Calculated properties

formula  case  theory  remark  result
dissociation of adsorbed NHNH into adsorbed NHN and H on Ru(10-11)  -  harmonic transition-state theory on r2SCAN+rVV10//rev-vdW-DF2  the same calculation in rev-vdW-DF2 missed its lab check on barriers  log10 of the forward rate constant in s⁻¹ (200 °C) 4.2; log10 of the forward rate constant in s⁻¹ (300 °C) 5.9; log10 of the forward rate constant in s⁻¹ (400 °C) 7.0; log10 of the backward rate constant in s⁻¹ (300 °C, per site at unit coverages) 2.6; log10 of the reaction probability per collision from the gas (300 °C) 0.0
amorphous SiO2 surface with OH at an areal density of 4.1 nm⁻²  Al atom (bonded to 2 C and Cl, and to O of the surface) of intact adsorbed AlMe2Cl, surface coverage 0.69 nm⁻²  HSE06 ΔSCF on r2SCAN+rVV10 geometries  its lab check passed, but had no case like this; one small patch, and a learned potential made the glass; the surface is metastable, as it has a lower form; its calibration, in a metal, may not carry over  core-level Al 2p3/2 binding energy (from the vacuum level of the adsorbate-free surface, calibrated to one measured line) 78.81 eV
gaseous RuCl2Br2  name: dibromodichlororuthenium  binary-encounter-Bethe (BEB) theory on Hartree-Fock orbitals with an ωB97M-V threshold  not checked against measurements; Hartree-Fock's electronic state may differ from DFT's  electron-impact ionization rate coefficient (Maxwellian electrons, kT = 2 eV) 3.6e-16 m³/s; electron-impact ionization rate coefficient (Maxwellian electrons, kT = 3 eV) 3.2e-15 m³/s; electron-impact ionization rate coefficient (Maxwellian electrons, kT = 5 eV) 2.2e-14 m³/s; electron-impact ionization rate coefficient (Maxwellian electrons, kT = 10 eV) 1.2e-13 m³/s
amorphous In-Zn mixed oxide with a molar In-to-Zn ratio of 1:3  O atom (bonded to 1 In and 3 Zn; 2.93 Å from the defect) at an O vacancy (charge 0; the missing O was bonded to 1 In and 3 Zn; nearest metals Zn at 1.7 Å, In at 1.9 Å, Zn at 2.1 Å, Zn at 2.4 Å and Zn at 3.2 Å)  r2SCAN  not checked against measurements; a learned potential made the glass; it may ionize in a larger cell; with the core hole its sign may differ  initial-state O 1s binding-energy shift (relative to its element's mean in the defect-free film) -0.13 eV; initial-state O 1s binding-energy shift (relative to the same atom without the defect) 0.01 eV
a single Ti adatom on bare MgO(100)  unreacted with the surface  r2SCAN+rVV10  this method missed its lab check  binding energy against the free atom (positive if bound) 1.53 eV
one Al atom on free-standing monolayer 1H-MoS2 with a 21.8° tilt boundary of pentagons and heptagons, with S-S bonds  -  rev-vdW-DF2 on r2SCAN+rVV10 geometries  not checked against measurements; a trap on the path costs more to leave; the highest hop lies on one face, not in the crossing; leaving the opening costs more  barrier to pass through the sheet from where it lands 0.26 eV
interfacial H in the Rh(111)/Si3N4(0001) coincidence interface (beta polymorph of Si3N4)  solute coverage 1 atom per 1.56 nm², 25:3 coincidence cell, 30° rotation, Si3N4 strained 2% and 2%  RPBE  the same calculation in r2SCAN missed its lab check; an idealized interface, with no sites tried inside the Si3N4  Rice-Wang change in the work of separation per solute atom (negative if embrittling) (solute on the Rh fracture surface) 0.01 eV
one iridium atom on a free-standing graphene sheet with a single carbon vacancy  at its landing site  r2SCAN+rVV10  -  Bader charge of Ir 0.43 e; Hirshfeld moment of Ir 0.47 μB; net spin moment 1 μB; shortest Ir-C distance 1.88 Å
gaseous SeMe  -  PBE0-D3(BJ)  -  Se-C distance (centre to ligand) 1.932 Å; intrinsic atomic orbital charge on the central Se 0.04 e; Bader charge on the central Se 0.06 e
p(2×2)-reconstructed clean Si(100) with buckled dimers  one impact of a neutral 15 eV Ar atom, incident along the normal, on a line that passes 1.79 Å from Si at the top and 0.84 Å from Si 1.4 Å below the top, slab at 0 K  r2SCAN molecular dynamics  one trajectory, not a mean  greatest depth of the Ar (below the host's highest atom, negative above it) 0.73 Å; closest approach of the projectile to any Si atom 1.97 Å; greatest recoil energy of any of the slab's Si atoms 1.63 eV
gas-phase dissociation Hf(MeCp)(NMe2)2⁺ → Hf(NMe2)2⁺ + MeCp  -  ωB97M-V//ωB97X-D3(BJ)  not checked against measurements  dissociation energy at 0 K 4.84 eV
bare Mo(110) surface  reaction [C8H17S]* + MoCl5 → Cl* + [C8H17S]MoCl4* at a full inhibitor layer of 1-octanethiol (bound by OctSH → C8H17S* + ½ H2; 5.9 per nm²), 1.54 nm² surface unit cell  r2SCAN+rVV10  not checked against measurements  reaction energy (from the separated reactants to the adsorbed products) -1.08 eV; reaction energy (from the separated reactants to the separated products) 1.74 eV
amorphous InGaZnO4 (cooled at 3 K/ps)  O atom (bonded to 2 Ga and 1 Zn; 3.96 Å from the defect) at an O vacancy holding one H (charge -1; as H on metal; the missing O was bonded to 2 In and 1 Ga; nearest metals Ga at 1.5 Å, In at 1.8 Å, In at 2.3 Å, Zn at 3.1 Å and Zn at 3.2 Å)  HSE06 on r2SCAN geometries  such values missed their lab check; a learned potential made the glass; it may ionize in a larger cell; metals trap two of the electrons, and in HSE06 such forms are almost never as stable as charge +1  quadrupole coupling C_Q of ¹⁷O 6.23 MHz
gas-phase CdBr homolysis to Cd and Br  -  PBE0-D3(BJ)//ωB97X-D3(BJ)  not checked against measurements  bond dissociation energy at 0 K 1.60 eV
the reaction Al(acac)(CH3)2* → Al(acac)(CH3)* + CH3* on Co(0001)  acac: acetylacetonate  rev-vdW-DF2  this method missed its lab check; no saddle, as the path falls straight to the products; the top lies below the separated reactants or products  energy of the proposed path's top above the adsorbed reactant -0.09 eV; energy of the proposed path's top relative to the gas-phase reactant -1.37 eV
AlN (wurtzite), Ca content 16.7% and Hf content 16.7% of cation sites  (0001) growth plane, +3% biaxial strain, disorder represented by a single quasi-random Al32Ca8Hf8N48 supercell  LDA  the same calculation in r2SCAN+rVV10 missed its lab check  optical permittivity perpendicular to c 5.43; optical permittivity along c 5.71
a-Al2O3 slab with 7.2 surface OH per nm²  MoO2Cl2 adsorbed on a full inhibitor layer of tris(dimethylamino)(methyl)silane (bound by SiMe(NMe2)3 + H* → SiC5H15N2* + C2H7N; 1.8 per nm²), less one molecule per cell,, 1.11 nm² surface unit cell, gas-phase pressure of 10 Pa  transition-state theory on HSE06-D3(BJ)//r2SCAN+rVV10  not checked against measurements; one patch of a glass that a learned potential made; the slab has a lower form; with estimated vibrations  log10 of the equilibrium fractional coverage by the intact molecule, ignoring reactions (400 °C) -2.4
acid dissociation [Zn(C6H6O7)(H2O)3] ⇌ [Zn(C6H5O7)(H2O)3]⁻ + H⁺ in water  ligand, in any protonation state: citrate  PBE0-D3(BJ)/SMD//B3LYP-D4 with no outer waters and a literature proton hydration energy  the same calculation in ωB97M-V/SMD missed its lab check; the method's mean absolute error on like measurements is 4.1 log units  pKa at 25 °C 3.6
amorphous 5:1:6 indium-gallium-zinc oxide  Zn atom (bonded to 5 O; 3.90 Å from the defect) at an O vacancy holding one H (charge -1; as H on metal; the missing O was bonded to 1 In, 1 Ga and 1 Zn; nearest metals Ga at 1.6 Å, In at 2.2 Å, Zn at 2.9 Å, In at 3.3 Å and In at 3.5 Å)  r2SCAN  not checked against measurements; a learned potential made the glass; it may ionize in a larger cell; metals trap two of the electrons, and in HSE06 such forms are almost never as stable as charge +1; without the cell's charged background, about 0.2 eV higher per unit of positive charge; with the core hole its sign may differ  initial-state Zn 1s binding-energy shift (relative to its element's mean in the defect-free film) -0.05 eV; initial-state Zn 1s binding-energy shift (relative to the same atom without the defect) 0.03 eV
lone Mo adatom on Cu(100) with Mo substituting for one in four surface-layer atoms  -  transition-state theory on r2SCAN+rVV10 with PBEsol's prefactor  not checked against measurements; the added element's arrangement is assumed; the prefactor is assumed, and may be tenfold off  rate per path of exchange with a surface atom (25 °C) 2.1e+07 s⁻¹; rate per path of exchange with a surface atom (100 °C) 2.7e+08 s⁻¹; rate per path of exchange with a surface atom (250 °C) 4.8e+09 s⁻¹; rate per path of exchange with a surface atom (400 °C) 2.4e+10 s⁻¹
the asymmetric 12.7° tilt grain boundary about [110], (-6 6 7)/(-7 7 5) in CsCl-type RuAl  -  RPBE  not checked against measurements  grain boundary energy 1.25 J/m²
SiCl2N(CH3)2(ads) → SiClN(CH3)2(ads) + Cl(ads) on Si-terminated TaSi2(10-12)  -  r2SCAN+rVV10//rev-vdW-DF2  not checked against measurements  reaction energy (each species adsorbed separately) -0.24 eV
amorphous In-Ga-Zn oxide (In:Ga:Zn = 2:1:1)  O atom (bonded to 3 In; 3.16 Å from the defect) at an O vacancy holding one H (charge -1; as H on metal; the missing O was bonded to 3 In and 1 Zn; nearest metals Zn at 1.9 Å, In at 2.2 Å, In at 2.2 Å, In at 2.8 Å and Zn at 3.5 Å)  r2SCAN  such values missed their lab check; a learned potential made the glass; it may ionize in a larger cell; metals trap two of the electrons, and in HSE06 such forms are almost never as stable as charge +1  quadrupole coupling C_Q of ¹⁷O 4.99 MHz; field-gradient asymmetry η 0.47
reaction Ir(MeCp)(chd)* → Ir(cyclo[CH2CHCHCHCHCH])(MeCp)* + H* on Ir(111) precovered with 7.4 O per nm²  1.61 nm² cell, chd: 1,3-cyclohexadiene  harmonic transition-state theory on RPBE//rev-vdW-DF2  any barrier to entering the layer is left out; may be too fast, as any rise to the separated fragments isn't counted  log10 of the reaction probability per collision from the gas (300 °C, if the layer doesn't block it) -10.5